First-principles data

Cu3Ho4Os [Cm]
functional: r²SCAN
remark: 4f moments left out
magnetic moment per atom: 0.00 Bohr magnetons per atom